At the r²SCAN+rVV10 level, the (010) 180° domain wall in orthorhombic Pca21 Hf0.5Zr0.5O2 (with the tetragonal pattern kept and the polar layers shifted by half a cell, cations ordered in planes that alternate along c, at -2% biaxial strain across the polar axis) (remark: not checked against measurements) shows a domain wall energy of 382.7 mJ/m², a barrier for the whole wall to move one step, with oxygen staying in its cation tetrahedron of 77.4 mJ/m², a critical field for rigid domain-wall motion at 0 K with oxygen remaining in its cation tetrahedron of 4.0 MV/cm, a polarization jump across the domain wall, O kept within its cation tetrahedron of 120.7 μC cm⁻² and a dilation across the domain wall of 9 pm. According to HSE06 on r²SCAN+rVV10 geometries, w-AlN with a 180° domain wall on (11-20) (armchair inversion domain boundary, +4% biaxial strain perpendicular to the c axis) (remark: not checked against measurements) has a domain wall energy of 233.1 mJ/m² and an energy barrier for domain-wall motion by one step, per unit area of 193.7 mJ/m². According to r²SCAN+rVV10, w-Al0.954Sc0.046N with a 180° domain wall on (10-10) (IDB* zigzag wall, one random alloy configuration, 216-site supercell) (remark: not checked against measurements) has a domain wall energy of 234 mJ/m² and an average domain wall migration barrier per unit area for a one-step advance of a flat wall of 524 mJ/m². At the r²SCAN+rVV10 level, w-SiC with a 180° domain wall on (10-10) (zigzag inversion domain boundary IDB*) (remark: not checked against measurements) shows a domain wall energy of 481.1 mJ/m², an energy barrier for domain-wall motion by one step, per unit area of 998.7 mJ/m², a critical electric field for barrier-free rigid-wall translation at 0 K of 40 MV/cm and a polarization difference across the domain wall of 382.8 μC cm⁻². According to GGA-PBEsol, w-CdSe with a 180° domain wall on (11-20) (armchair inversion domain boundary, -3% biaxial strain perpendicular to the c axis) (remark: not checked against measurements) has a domain wall energy of 135.5 mJ/m², an energy barrier for domain-wall motion by one step, per unit area of 127.5 mJ/m² and a polarization difference across the domain wall of 108.5 μC cm⁻². At the r²SCAN+rVV10 level, the (010) 180° domain wall in orthorhombic Pca21 Zr0.821Ce0.179O2 (opposite tetragonal pattern on the two sides, polar layers in registry, local Pbca structure, one random alloy configuration, 168-site supercell) (remark: not checked against measurements) shows a domain wall energy of -17 mJ/m² and a mean barrier for the wall to move one step, held flat (with oxygen crossing the cation plane) of 272 mJ/m². According to r²SCAN+rVV10, the (100) 180° domain wall in orthorhombic Pca21 ZrO2 (under a biaxial strain of -2% in the two directions perpendicular to the polar axis, with the tetragonal pattern kept and the polar layers in register) (remark: not checked against measurements) has a domain wall energy of 251.7 mJ/m², a barrier for the whole wall to move one step, with oxygen staying in its cation tetrahedron of 46.4 mJ/m², a critical field for rigid domain-wall motion at 0 K with oxygen remaining in its cation tetrahedron of 3.9 MV/cm, a polarization jump across the domain wall, O kept within its cation tetrahedron of 121.3 μC cm⁻² and a dilation across the domain wall of -1 pm. According to HSE06 on r²SCAN+rVV10 geometries, the 180° domain wall on (10-10) in wurtzite LiI (the zigzag inversion boundary IDB*, at -3% biaxial strain across the polar axis) (remark: not checked against measurements) has a domain wall energy of 28.5 mJ/m² and an energy barrier for domain-wall motion by one step, per unit area of 70.3 mJ/m². At the HSE06 on r²SCAN+rVV10 geometries level, w-ZnO with a 180° domain wall on (31-40) (IDB* inversion domain boundary, kinks every 3½ unit cells, wall step by motion of these kinks, biaxial strain of -3% normal to the c axis) (remark: not checked against measurements) shows a domain wall energy of 187.7 mJ/m² and an energy barrier for domain-wall motion by one step, per unit area of 92.0 mJ/m². According to RPA@r²SCAN on r²SCAN+rVV10 geometries, the 180° domain wall on (100) in tetragonal PbTiO3 (remark: not checked against measurements; in a short cell, with convergence untested) has a domain wall energy of 231 mJ/m² and an energy barrier for domain-wall motion by one step, per unit area of 144.0 mJ/m². According to HSE06 on r²SCAN+rVV10 geometries, w-GaN with a 180° domain wall on (11-20) (armchair inversion domain boundary, -1% biaxial strain perpendicular to the c axis) (remark: not checked against measurements) has a domain wall energy of 383.9 mJ/m² and an energy barrier for domain-wall motion by one step, per unit area of 341.7 mJ/m². According to PBEsol on r²SCAN+rVV10 geometries, the 180° domain wall on (010) in polar orthorhombic (Pca21) Hf0.875Ce0.125O2 (with the tetragonal pattern reversed and the polar layers in register, which is locally Pbca, one random arrangement of 168 sites) (remark: not checked against measurements) has a domain wall energy of -31 mJ/m² and a mean barrier for the wall to move one step, held flat (with oxygen crossing the cation plane) of 280 mJ/m².